{"formula": "Zr(NEtMe)4 adsorbed on bare Pt(111)", "case": "coverage 0.60 per nm², intact", "xc": "rev-vdW-DF2", "shortest bond from adsorbate Zr to surface Pt [Å]": 2.84}